## W60B15N25 in the amorphous state, structure obtained by quenching the liquid
DFT (PBEsol) results
remark: some light atoms bonded to each other; a learned potential made the glass
typical distance from B to the nearest atom of the same element: 1.87 Å
typical B–N distance (closest N to each B): 2.94 Å
typical B–W distance (closest W to each B): 2.22 Å
typical distance from N to the nearest atom of the same element: 2.63 Å
typical N–W distance (closest W to each N): 2.01 Å
typical distance from W to the nearest atom of the same element: 2.67 Å